Crystal, Space group, System, Theory, Surface formation energy [J/m²]
Ac₃MgAgAs₄, #160, (112̄0) face, r2SCAN+rVV10, 1.14
PbCrO₄ (lead chromate), #141, "(100) face, non-spin-polarized", r2SCAN+rVV10, 0.32
ordered K₀.₅Na₀.₅RuO₃, #123, (201) face, DFT-r2SCAN, 0.82
NiTh₅N₄, #63, "(010) face, non-spin-polarized", DFT-r2SCAN, 1.04